DFT results

Crystal & Space group & Theory & Energy of mixing from In4AlAsSb4 and Ga4AlAsSb4 in the R3m structure [meV/atom] \\
\hline
Al$_2$Ga$_5$In$_3$As$_2$Sb$_8$ & Pm & r2SCAN & 22.27 \\